Calculations on the third intermediate in the aqueous cleavage of the Ti-N bond of Ti(OOH)(OH)2-NHTi(OH)3 (a cluster model of titanium nitride in peroxide) by H2O2 (keeping its O-O bond) (3 further explicit waters, etchant at 1 mol/L, a path on which the metal first binds the new group; at this point: with the bond whole and a new group other than water on the metal) with B3LYP-D4/C-PCM yield a Ti-N distance (bond to the leaving group) of 2.154 Å.
With B3LYP-D4/C-PCM, we obtain for Ti(OH)3–NH2 in an aqueous environment (initial state, bond at the dash not yet attacked) a Ti-N distance (bond to the leaving group) of 2.144 Å.